DFT results

transition-state theory on HSE06-D3(BJ)//r²SCAN+rVV10 gives the reaction [C2H3O2]* + Ru(EtCp)(dmpd) → dmpd* + [C2H3O2]Ru(EtCp) (Ru(EtCp)(dmpd) = (2,4-dimethylpentadienyl)(ethylcyclopentadienyl)ruthenium) at a full inhibitor layer of acetic acid (bound by AcOH + OH* → C2H3O2* + H2O; 3.4 per nm²), less one molecule per cell, on non-crystalline SiO₂ with 4.1 surface OH groups per square nanometer (1.45 nm² periodic slab, gas held at 10 Pa) (remark: not checked against measurements; a higher saddle may lie on the way; from a constrained structure, not a true saddle; one patch of a glass that a learned potential made; the slab has a lower form; with estimated vibrations) a log10 of the net rate per site in s⁻¹, ignoring competing reactions (150 °C) of -45.9, a log10 of the net rate per site in s⁻¹, ignoring competing reactions (250 °C) of -37.4 and a log10 of the net rate per site in s⁻¹, ignoring competing reactions (350 °C) of -31.6.
transition-state theory on HSE06-D3(BJ)//r²SCAN+rVV10 gives the reaction O-H* + Mo(NMe2)4 → O-Mo(NMe2)3* + HNMe2 (Mo(NMe2)4 = tetrakis(dimethylamido)molybdenum) on β-phase Si₃N₄(0001) covered by 6.0 OH and 6.0 NH per nm² (1.50 nm² periodic slab, gas held at 10 Pa) (remark: r2SCAN+rVV10 missed its lab check on sticking probabilities; from a constrained structure, not a true saddle; the slab has a lower form; with estimated vibrations) a log10 of the net rate per site in s⁻¹, ignoring competing reactions (150 °C) of 0.2, a log10 of the net rate per site in s⁻¹, ignoring competing reactions (250 °C) of -0.7, a log10 of the net rate per site in s⁻¹, ignoring competing reactions (350 °C) of -1.2 and a log10 of the net rate per site in s⁻¹, ignoring competing reactions (450 °C) of -1.5.
transition-state theory on ωB97M-V//r²SCAN+rVV10 gives the reaction C4H11O3Si* + H* → Si(nBu)(OH)3 at a full inhibitor layer of butyltrihydroxysilane (bound by Si(nBu)(OH)3 + OH* → SiC4H11O3* + H2O; 3.6 per nm²) on non-crystalline Al₂O₃ with 7.2 surface OH groups per square nanometer (1.11 nm² surface unit cell) (remark: r2SCAN+rVV10 missed its lab check on layers' densities and losses; one patch of a glass that a learned potential made; the slab has a lower form; with estimated vibrations) a log10 of the net rate per site in s⁻¹, ignoring competing reactions (150 °C) of -11.7, a log10 of the net rate per site in s⁻¹, ignoring competing reactions (250 °C) of -5.8, a log10 of the net rate per site in s⁻¹, ignoring competing reactions (350 °C) of -1.8 and a log10 of the net rate per site in s⁻¹, ignoring competing reactions (450 °C) of 1.0.
transition-state theory on optB88-vdW//r²SCAN+rVV10 gives the reaction Ru(chd)(CO)3 → Ru(chd)(CO)2* + CO* (Ru(chd)(CO)3 = tricarbonyl(1,3-cyclohexadiene)ruthenium) at a full inhibitor layer of butylphosphonic acid (bound by BuPO3H2 → PC4H10O3* + ½ H2; 5.6 per nm²), less one molecule per cell, on TiN (100), bare (1.78 nm² periodic slab, gas held at 10 Pa) (remark: not checked against measurements; from a constrained structure, not a true saddle; the final products' energy is unknown; with estimated vibrations) a log10 of the net rate per site in s⁻¹, ignoring competing reactions (150 °C) of -48.7, a log10 of the net rate per site in s⁻¹, ignoring competing reactions (250 °C) of -39.9 and a log10 of the net rate per site in s⁻¹, ignoring competing reactions (350 °C) of -33.9.